DFT results

hexagonal AsKNaRb in P63mc
functional: BLYP
remark: without LO-TO splitting
maximum zone-center phonon frequency (no LO-TO splitting): 139 cm^-1

Pb4SiGe5 in Cm
functional: r²SCAN+SOC
E_form: 0.2 eV per atom